Computed values

Task: estimate the r2SCAN result for the (321) surface of Ga<sub>7</sub>Ni<sub>3</sub> (Im-3m, No. 229) (without spin polarization).
Answer: surface energy σ 1.3 J/m²

Q: What does r2SCAN+rVV10 give for the (001) surface of Cu2CdSnTe4 (I-42m)?
A: The surface energy σ is 0.4 J/m².

Task: estimate the r2SCAN result for the (100) surface of Ag2C3Se3 (P-1) (remark: perhaps lowered by a distortion).
Answer: surface energy σ 0.2 J/m²

Q: What does r2SCAN+rVV10 give for the (0001) surface of actinium mononitride (AcN) (P6<sub>3</sub>mc, No. 186) (remark: may be polar)?
A: The surface energy σ is 0.9 J/m².

Task: estimate the r2SCAN result for the (10-2) surface of NTaTi (P2/m, No. 10).
Answer: surface energy σ 2.5 J/m²

Q: What does r2SCAN give for the (001) surface of BiPbTl<sub>2</sub> (P4mm, No. 99) (differently terminated)?
A: The surface energy σ is 0.3 J/m².

Q: What does r2SCAN give for the (10-11) surface of Ga<sub>2</sub>InPd<sub>3</sub> (P6/mmm, No. 191)?
A: The surface energy σ is 1.2 J/m².

Task: estimate the r2SCAN result for the (031) surface of C<sub>16</sub>Nb<sub>8</sub>PbTa<sub>7</sub> (P-1, No. 2).
Answer: surface energy σ 1.2 J/m²

Task: estimate the r2SCAN result for the (100) surface of elemental barium (Ba) (Im-3m, No. 229).
Answer: surface energy σ 0.3 J/m²

Task: estimate the r2SCAN result for the (-111) surface of Sr6Nb2O11 (P1) (remark: perhaps lowered by a distortion).
Answer: surface energy σ 1.0 J/m²

Q: What does r2SCAN+rVV10 give for the (110) surface of La<sub>4</sub>Rh<sub>3</sub> (I-43d, No. 220)?
A: The surface energy σ is 1.1 J/m².

Task: estimate the r2SCAN+rVV10 result for the (110) surface of rubidium metatitanate (Rb<sub>2</sub>TiO<sub>3</sub>) (Cmcm, No. 63).
Answer: surface energy σ 0.6 J/m²

Task: estimate the r2SCAN result for the (10-1) surface of BiO<sub>6</sub>Sr<sub>2</sub>Tm (P2<sub>1</sub>/c, No. 14).
Answer: surface energy σ 1.3 J/m²

Task: estimate the r2SCAN+rVV10 result for the (10-14) surface of BrClNa<sub>2</sub> (R-3m, No. 166).
Answer: surface energy σ 0.2 J/m²

Task: estimate the r2SCAN result for the (0001) surface of Hf<sub>2</sub>N<sub>3</sub>Sr (P-3m1, No. 164) (differently terminated).
Answer: surface energy σ 1.9 J/m²

Q: What does r2SCAN give for the (100) surface of Br<sub>24</sub>Cs<sub>16</sub>Hg<sub>7</sub>I<sub>8</sub>Mg (Cm, No. 8)?
A: The surface energy σ is 0.1 J/m².

Task: estimate the r2SCAN result for the (100) surface of quadruple perovskite Cu<sub>3</sub>O<sub>12</sub>Sn<sub>4</sub>Sr (remark: may be polar).
Answer: surface energy σ 1.4 J/m²

Q: What does r2SCAN give for the (011) surface of AgCdGaTe<sub>3</sub> (C222<sub>1</sub>, No. 20)?
A: The surface energy σ is 0.3 J/m².

Task: estimate the r2SCAN+rVV10 result for the (310) surface of AsZr<sub>3</sub> (P4<sub>2</sub>/n, No. 86).
Answer: surface energy σ 2.0 J/m²

Task: estimate the r2SCAN result for the (11-2) surface of CuHg12Cd11O24 (C2/m).
Answer: surface energy σ 0.8 J/m²

Q: What does r2SCAN give for the (001) surface of Al<sub>4</sub>Ge<sub>2</sub>La<sub>2</sub>Rh (I4/mmm, No. 139)?
A: The surface energy σ is 0.6 J/m².

Q: What does r2SCAN give for the (010) surface of As<sub>2</sub>BCs<sub>3</sub> (C2/c, No. 15)?
A: The surface energy σ is 0.2 J/m².

Task: estimate the RPBE result for the (111) surface of Bi<sub>4</sub>Sb<sub>3</sub>Te (Pm, No. 6).
Answer: surface energy σ 0.1 J/m²

Task: estimate the r2SCAN result for the (110) surface of orthorhombic perovskite zinc metagermanate.
Answer: surface energy σ 1.2 J/m²

Task: estimate the r2SCAN+rVV10 result for the (011) surface of Gd3Pd4Si4 (Immm).
Answer: surface energy σ 1.7 J/m²

Task: estimate the r2SCAN+rVV10 result for the (023) surface of Ga<sub>7</sub>InN<sub>8</sub> (Cm, No. 8).
Answer: surface energy σ 2.0 J/m²

Task: estimate the r2SCAN+rVV10 result for the (112) surface of Th2Al (I4/mcm).
Answer: surface energy σ 1.5 J/m²

Task: estimate the r2SCAN result for the (110) surface of Ti9In3O2 (C2/m).
Answer: surface energy σ 1.7 J/m²

Task: estimate the r2SCAN+rVV10 result for the (001) surface of TcCd11As24 (C222).
Answer: surface energy σ 0.7 J/m²

Task: estimate the r2SCAN result for the (10-10) surface of AlC<sub>2</sub>Cr<sub>4</sub>Ga (P-6m2, No. 187).
Answer: surface energy σ 1.9 J/m²

Task: estimate the r2SCAN result for the (211) surface of Rh3Ge4 (Pnma).
Answer: surface energy σ 1.3 J/m²

Task: estimate the r2SCAN result for the (11-22) surface of Fe<sub>3</sub>MnTa<sub>2</sub> (P6<sub>3</sub>/mmc, No. 194).
Answer: surface energy σ 2.8 J/m²